First-principles data

γ-AlLiO2(001) surface, 9.4-Å-thick slab; PET-OMAD-S (machine-learned potential); surface energy 1.69 J/m2
BrCs2I(110) surface (P4/mmm, #123), 15.5-Å-thick slab; PBEsol; ionization potential 5.13 eV
As3Ga4Sb (P-43m, #215); PET-OMAD-S (machine-learned potential); volume 24.1 Å³/atom
CuPt-ordered InGaSb2 (R3m), neutral Ga-on-Sb antisite (next to 1 Ga and 3 In), 28-atom cell, from the pure elements; SevenNet-0 (machine-learned potential); formation energy 0.69 eV